Computed values

Q: What does r2SCAN molecular dynamics give for the recoil ejection of Ga(OH2) from the surface of initially bare amorphous InGaZnO₄ surface modified by 12.0 added HCl per nm² (one trajectory at 0 K in a 1.16 nm² cell, Ga(OH₂) recoiling as a unit along the outward normal with 20.41 eV, with 4 Ga-O bonds to the surface and Ga 6.90 Å under the highest atom, departing fragment: kicked atoms with clinging ligands, less any broken away) (remark: may be off, as the trajectory didn't conserve energy well; a learned potential made the glass)?
A: The surface-normal kinetic energy of the escaping fragment at 8 fs is 18.34 eV, the surface-normal kinetic energy of the escaping fragment at 16.69 fs is 13.97 eV, the surface-normal kinetic energy of the escaping fragment at 25.59 fs is 10.42 eV, the surface-normal kinetic energy of the escaping fragment at 36.77 fs is 8.11 eV, the surface-normal kinetic energy of the escaping fragment at 50.63 fs is 6.25 eV and the surface-normal kinetic energy of the escaping fragment at 63.56 fs is 5.64 eV.

Q: What does HSE06 on r2SCAN geometries give for an O atom (neighbours Zn at 1.88 Å (which has 3 O), Zn at 1.92 Å (4 O), Zn at 1.98 Å (4 O); 3.53 Å from the defect) at an O vacancy holding one H (charge 0; as H on metal; the missing O was bonded to 1 In and 3 Zn; nearest metals Zn at 1.6 Å, In at 2.1 Å, Zn at 2.1 Å, Zn at 2.1 Å and Zn at 3.1 Å) in amorphous indium-zinc oxide (1:3 In:Zn) (remark: not checked against measurements; a learned potential made the glass; it may ionize in a larger cell; this form is never the stable one in HSE06)?
A: The ¹⁷O Fermi contact term is -29.9 MHz, the ¹⁷O hyperfine principal value (smallest in magnitude) is -20.3 MHz, the principal ¹⁷O HFCC (middle in magnitude) is -20.7 MHz and the ¹⁷O hyperfine tensor eigenvalue of greatest magnitude is -48.6 MHz.